DFT results

otherwise H-passivated 4H-SiC(0001), reaction C2H2(g) → C2H2* (addition to dangling bonds; one C atom bonds to the bare site) at a bare Si atom, H on an adjacent Si, 0.98 nm² surface cell
functional: r2SCAN+rVV10
length of the new C-Si bond in the product: 1.88 Å